First-principles data

the barium lanthanum ruthenium oxide Ba2LaRuO6 in P-1, triclinic was studied in MACE-MPA-0+D3(BJ) (machine-learned potential) (remark: not the ground state), where its lowest optical phonon at the zone centre (negative if imaginary) equals 41.31 cm⁻¹.